compound & symmetry & case & theory & remark & density of states N(E) averaged over approximately E$_{F}$ ± 0.4 eV [states/eV per atom] \\
\hline
Ge$_{3}$NiPd$_{3}$Pt$_{2}$ & Pm & point defect Zn$_\text{Pt}$ (4-fold site), site fraction 1/8 & optB88-vdW & - & 0.219 \\
AgGa$_{4}$Y$_{2}$Zn$_{3}$ & P$\bar{4}$m2 & - & r²SCAN & - & 0.324 \\
As$_{2}$GeLa$_{4}$ & I$\bar{4}$2d & point defect Sb$_\text{As}$, site fraction 1/8 & LDA & - & 0.781 \\
Au$_{9}$Mg$_{2}$Zn & P4/mmm & point defect V$_\text{Au}$ (q = 0) (site 1 of 4), supercell of 24 atoms & PBEsol & - & 0.279 \\
In$_{3}$Pd$_{2}$ & P$\bar{3}$m1 & point defect Fe$_\text{Pd}$, site fraction 1/12 & BEEF-vdW & doubtful & 0.379 \\
MgZrPdAg & F-43m & neutral Mg-on-Zr antisite, 32-atom cell & rev-vdW-DF2 & - & 0.645 \\
CN$_{3}$VW$_{3}$ & P3m1 & point defect N$_\text{i}$ (q = 0), supercell of 32 atoms & PBEsol & - & 0.334 \\
AlC$_{3}$Nb$_{4}$ & P6$_{3}$/mmc & point defect Cd$_\text{Al}$, 16.7% Cd doping & PBEsol & - & 0.263 \\